Simulation summary

[HSE06@PBE] silicon disulfide (SiS2) [#180]: calculated smallest direct gap = 3.131 eV
[DFT-LDA] TiAl2BaO6 [#123]: calculated smallest direct gap = 0.826 eV